formula & system & theory & remark & ²⁷Al Fermi contact coupling A_iso [MHz] & b(²⁷Al) = (A_∥ − A_iso)/2 [MHz] \\
\hline
AlN (aluminum nitride) & defect pair of hafnium replacing aluminum and oxygen replacing nitrogen, charge +1, spin 1/2, about C1 symmetry, nucleus: Al with 4 N at 1.88 to 1.90 Å, 5.32 Å from the atom with the most spin & HSE06 & the isotropic part lacks core polarization & 25.0 & 1.67 \\